Q: What does r²SCAN give for CsRbPa2S6 [Fm-3m]?
A: The electronic permittivity by r2SCAN is 7.31.

Task: estimate the r²SCAN result for rhombohedral Sr2PCl [R-3m].
Answer: electronic permittivity by r2SCAN 4.83

Task: estimate the r²SCAN result for orthorhombic K2Ba(O2)2 [Ibam].
Answer: electronic permittivity by r2SCAN 2.75

Task: estimate the r²SCAN result for BaCuSeF [P4/nmm].
Answer: electronic permittivity by r2SCAN 5.45

Q: What does r²SCAN give for cubic Ba2LuBiO6 [Fm-3m]?
A: The electronic permittivity by r2SCAN is 4.56.

Q: What does r²SCAN give for orthorhombic K2PdTe2 [Immm]?
A: The electronic permittivity by r2SCAN is 6.92.

Task: estimate the r²SCAN result for orthorhombic CaCO3 [P212121].
Answer: electronic permittivity by r2SCAN 2.64
In experiments on CaCO3 (calcite, R-3c), the electronic permittivity is 2.683 (in the basal plane, extrapolated from visible refractive index, refractive index dispersion).

Task: estimate the r²SCAN result for chalcopyrite CuGaSe2 [I-42d].
Answer: electronic permittivity by r2SCAN 9.47
Experimentally, CuGaSe2 (I-42d) has an electronic permittivity of 7.3 (298 K, from refractive index squared).

Task: estimate the r²SCAN result for hexagonal CsAlF4 [P-62m].
Answer: electronic permittivity by r2SCAN 2.08

Task: estimate the r²SCAN result for monoclinic CsPbTaO4 [Cm].
Answer: electronic permittivity by r2SCAN 4.24

Task: estimate the r²SCAN result for orthorhombic Au4Br3Cl [Cmm2].
Answer: electronic permittivity by r2SCAN 5.38

Q: What does r²SCAN give for orthorhombic NaMg3InTe5 [C2221]?
A: The electronic permittivity by r2SCAN is 5.32.